Simulation summary

At the HSE06 hybrid DFT level, ordered GaP0.75As0.25 (Pmm2) shows a calculated Eg (direct) of 2.187 eV.
According to DFT-LDA, CsKH2I4 (I422) has a θD from elastic constants of 104.4 K.